r²SCAN+rVV10 predicts that a surface N atom (bonded to 3 Al, and to C of the adsorbate; level with the adsorbate-free surface's top heavy atom) beside intact adsorbed hexafluorobutadiene on clean AlN(101̄0) (coverage 1.08 per nm²) (remark: at best metastable, as a reacted form is lower) has a smallest bonded N–Al distance of 1.91 Å, a largest bond length d(N–Al) of 1.97 Å and a surface–adsorbate N–C bond length of 1.42 Å.